compound	space group	method	calculated widest band gap in the vicinity of the Fermi level [eV]	calculated ε(lowest unoccupied) − ε(highest occupied) [eV]
sodium yttrium fluoride (NaYF4)	R-3m	HSE06@PBE	8.896	8.896